Computed values

According to r2SCAN meta-GGA, the GaMg2Zn3 (21-30) surface (P63/mmc, hexagonal) has a surface formation energy of 0.88 J/m2.
At the r2SCAN meta-GGA level, the Al2Sb4SnZn (001) surface (I-42m, tetragonal) shows a surface formation energy of 0.70 J/m2.
According to r2SCAN meta-GGA, the GeTe2Tl (010) surface (P21/c, monoclinic) has a surface formation energy of 0.13 J/m2.
At the r2SCAN meta-GGA level, the NaO2Ru (001) surface (C2/m, monoclinic) shows a surface formation energy of 1.21 J/m2.
At the r2SCAN+rVV10 level, the I3NbTe (111) surface (P2/c, monoclinic) shows a surface formation energy of 0.20 J/m2.
At the r2SCAN meta-GGA level, the Au5S4Tl3 (02-21) surface (R-3m, rhombohedral) shows a surface formation energy of 0.24 J/m2.
At the r2SCAN meta-GGA level, the Co4Ga5Pt (110) surface (P4/m, tetragonal) shows a surface formation energy of 1.70 J/m2.
According to r2SCAN+rVV10, the AlNaTe4Zn2 (102) surface (I-42m, tetragonal) has a surface formation energy of 0.38 J/m2.
According to DFT (PBEsol), the BeLiNi2 (210) surface (Fm-3m, cubic) (spin-unpolarized) has a surface formation energy of 1.95 J/m2.
At the r2SCAN meta-GGA level, the CoNbPb (111) surface (F-43m, cubic) (spin-unpolarized) (remark: may be polar) shows a surface formation energy of 1.93 J/m2.
According to r2SCAN meta-GGA, the (210) surface of MgSc2O4 (Fd-3m) has a surface formation energy of 1.65 J/m2.
At the DFT (PBEsol) level, the B2 AlRh (221) surface (Pm-3m, cubic) shows a surface formation energy of 2.41 J/m2.
At the r2SCAN meta-GGA level, the vacancy-ordered double perovskite Cs2I6Sn (331) surface (remark: perhaps lowered by a distortion) shows a surface formation energy of 0.08 J/m2.
According to r2SCAN meta-GGA, the α-ThSi2-type LaSi2 (110) surface has a surface formation energy of 0.83 J/m2.
According to r2SCAN+rVV10, the BeI2 (130) surface (Ibam, orthorhombic) has a surface formation energy of 0.12 J/m2.
According to r2SCAN meta-GGA, the BaNSbSr2 (10-11) surface (P63/mmc, hexagonal) has a surface formation energy of 0.73 J/m2.
According to DFT (PBEsol), the (001) surface of TiVTc4 (P4/mmm) has a surface formation energy of 3.25 J/m2.
According to r2SCAN+rVV10, the (041) surface of RbPrZnS3 (Cmcm) (remark: perhaps lowered by a distortion) has a surface formation energy of 0.50 J/m2.
At the r2SCAN meta-GGA level, the AgInS2 (210) surface (Pna21, orthorhombic) shows a surface formation energy of 0.46 J/m2.
At the r2SCAN+rVV10 level, the I3Ru (031) surface (Pmmn, orthorhombic) shows a surface formation energy of 0.17 J/m2.
According to r2SCAN meta-GGA, the (10-1) surface of ReOsGaAl2Si (C2) has a surface formation energy of 2.22 J/m2.
According to r2SCAN+rVV10, the (120) surface of Cs3Fe2AuAl2H12 (P-1) (no spin) has a surface formation energy of 0.28 J/m2.
At the r2SCAN meta-GGA level, the B2FeNi3 (130) surface (Fmm2, orthorhombic) shows a surface formation energy of 2.40 J/m2.
At the r2SCAN meta-GGA level, the Mo3Ta (110) surface (Fm-3m, cubic) shows a surface formation energy of 3.04 J/m2.